Simulation summary

optB88-vdW//rev-vdW-DF2 predicts that the reaction Ru(cymene)(chd)* + O* → Ru(cyclo[CH2CHCHCHCHCH])(cymene)* + OH* on Ru(10-11) (chd: 1,3-cyclohexadiene, cymene: p-cymene) (remark: the same calculation in rev-vdW-DF2 missed its lab check) has an activation energy Ea (reference: reactants adsorbed separately) of 1.82 eV. rev-vdW-DF2 predicts that the reaction CH2CCHC(CH2)O* + O* → CH2C(O)CHCCH* + OH* on Mo(110) (remark: this method missed its lab check; a lower minimum lies just before the saddle) has an activation energy Ea (reference: reactants adsorbed separately) of 1.19 eV.